DFT results

Task: estimate the r2SCAN ΔSCF on r2SCAN+rVV10 geometries result for a Zr atom (in C6H17N2OZr; bonded to 2 N and O, and to 2 O of the surface) of the adsorbed product of the step O-Zr(NEtMe)3* + H2O → O-Zr(NEtMe)2(OH)* + HNEtMe (earlier: Zr(NEtMe)4 binds at O-H and loses NEtMe as HNEtMe) on α-cristobalite SiO$_2$(101) surface with 4.9 single silanol groups per nm² (at a coverage of 0.61/nm²) (remark: not checked against measurements; the product may have lower forms; less sure for a transition metal in a compound).
Answer: core-level Zr 3d5/2 binding-energy shift (relative to Zr bonded to 4 N in gaseous Zr(NEtMe)4) 1.16 eV, initial-state part of the Zr 3d5/2 shift (relative to Zr bonded to 4 N in gaseous Zr(NEtMe)4) 1.35 eV and final-state (screening) part of the Zr 3d5/2 shift (relative to Zr bonded to 4 N in gaseous Zr(NEtMe)4) -0.19 eV

Q: What does RPBE//rev-vdW-DF2 give for the reaction Al(N(CH3)2)Br* → Al(N(CH3)2)* + Br* on Al-terminated γ-TiAl(110) (remark: the top lies below the separated reactants or products)?
A: The activation barrier relative to the adsorbed reactant is 0.75 eV.

Q: What does rev-vdW-DF2//r2SCAN+rVV10 give for the reaction BH3(g) → BH2* + H* (dissociative adsorption) at two neighbouring rebonded atoms at a step's foot (bare Si and bare Si) on clean, stepped (001) surface of silicon (2×1, SB steps, rebonded edge) (surface supercell of 4.73 nm²) (remark: not checked against measurements; a structure isn't fully relaxed; its electronic state is in doubt; the steps were kept buckled, though a level form with spins is lower in some methods)?
A: The energy of the product relative to the separated reactants is -2.06 eV.

Q: What does ωB97M-V//ωB97X-D3(BJ) give for gaseous BH(AsH3) (name: (arsine)hydridoboron) (remark: not checked against measurements; a ground state's spin is unsure; a species has a lower, rearranged form; the neutral has a lower form)?
A: The vertical ionization energy is 6.96 eV, the AIE (cation rearranges) is 6.08 eV, the vertical electron affinity is 0.21 eV and the adiabatic electron affinity EA_ad (anion undergoes rearrangement) is 3.87 eV.

Task: estimate the PBEsol result for a missing Al atom in Al$_2$Y in Fd$\bar{3}$m (remark: the same calculation in r2SCAN missed its lab check on diffusion in compounds).
Answer: defect formation energy (effective), E$_f$^eff, for the on-stoichiometry crystal at 300 °C 1.65 eV

Task: estimate the LAK on r2SCAN geometries result for a Ga atom (bonded to 5 O; 3.81 Å from the defect) at an O vacancy holding one H (charge +1; as H on metal; the missing O was bonded to 1 In and 2 Ga; nearest metals Ga at 1.8 Å, In at 2.0 Å, Ga at 2.7 Å, Ga at 3.0 Å and In at 3.2 Å) in amorphous In-Ga oxide (In:Ga = 1:1) (remark: such values missed their lab check; a learned potential made the glass).
Answer: ⁷¹Ga QCC (C_Q) -15.5 MHz

Q: What does r2SCAN-D4/SMD//B3LYP-D4 give for the oxidation of the Si–C bond in Si(OSiH$_3$)$_3$-CH$_3$ (a cluster model of a low-k organosilicate dielectric) by aqueous H$_2$O$_2$ (reactants plus 3 explicit H2O, etchant conc. 1 M, multistep oxidative route) (remark: this method missed its lab check)?
A: The reactant-complex free energy at 25 °C, referenced to the free reactants is 30.8 kJ mol⁻¹, the Gibbs free energy of the intermediate (adduct) relative to the separated reactants at 25 °C is 96.1 kJ mol⁻¹, the Gibbs energy of the second transition state relative to the separated reactants (C-O forms, Si-C breaks and O-O breaks, 25 °C) is 122.7 kJ/mol and the Gibbs free energy of the product complex relative to the separated reactants at 25 °C is -308.6 kJ mol⁻¹.

Task: estimate the r²SCAN result for Sc solute at the Cu Σ5(210)[001] STGB (fcc) (substitutional (Cu replaced), solute loading 1.17 atoms per nm²) (remark: the solute changed the boundary's structure).
Answer: shortest Sc–Cu interatomic distance 2.59 Å, Bader charge q$_B$ of the Sc impurity 1.61 e and solute-induced expansion normal to the boundary (relative to the clean boundary) 0.03 Å

Task: estimate the r²SCAN result for the (11-22)[1-100] symmetric tilt grain boundary in hcp Zr (remark: not checked against measurements; r2SCAN puts another bulk phase lower; a lower structure may exist; the boundary is a wide layer).
Answer: work of separation relative to the crystal's relaxed free surfaces 3.53 J/m^2

Q: What does ωB97M-V//ωB97X-D3(BJ) give for WO⁺ → W⁺ + O in the gas phase (remark: not checked against measurements; includes a large, rough spin-orbit shift)?
A: The energy of dissociation at 0 K is 6.81 eV.

Q: What does transition-state theory on r2SCAN+rVV10 give for the reaction O-H* + MoCl5 → O-MoCl4* + HCl at a full inhibitor layer of 3-hexyne (bound by hexyne + H* → C6H11*; 2.5 per nm²) on OH-terminated amorphous HfO$_2$ (6.7 OH nm⁻²) (1.19 nm² slab cell, gas phase at 10 Pa) (remark: not checked against measurements; an unconfirmed saddle; one patch of a glass that a learned potential made; the adsorbed precursor is ionized, so this holds only at about one per cell; with estimated vibrations)?
A: The log10 of the site-normalized net reaction rate in s⁻¹ at 250 °C, with competing channels neglected is 1.6, the log10 of the site-normalized net reaction rate in s⁻¹ at 400 °C, with competing channels neglected is 1.0 and the log10 of the site-normalized net reaction rate in s⁻¹ at 550 °C, with competing channels neglected is 0.7.

Q: What does B2GP-PLYP-D3(BJ)//ωB97X-D3(BJ) give for the gas-phase ion-pair formation e⁻ + SiF2(OiPr) → SiF2⁻ + OiPr⁺ (rearranged) + e⁻ (remark: not checked against measurements)?
A: The thermochemical threshold E$_{th}$(0 K) is 8.33 eV.